Simulation summary

* Zn5S4Se (space group Imm2), (100) surface, 3.8 Å film: DFT-PBEsol surface energy 0.41 J/m^2
* ZnSnAsSb (space group R3m): DFT-PBEsol (remark: without LO-TO splitting) highest Γ-point phonon frequency 226 1/cm
* B6P (space group R-3m), neutral point defect V_P, 28-atom supercell: HSE06@PBE (remark: doubtful) calculated widest gap in the density of states around EF 0.626 eV; vs measured: undoped B6P (rhombohedral, R-3m): band gap 3.4 eV (298 K, indirect)
* (11-20)-oriented NaLiAl2S4 surface (space group P3m1), thickness t = 5.8 Å: DFT-PBE average nearest-neighbor distance 2.302 angstrom, slab thickness between the outermost nuclei 5.178 angstrom, shortest interatomic distance d_min 2.113 angstrom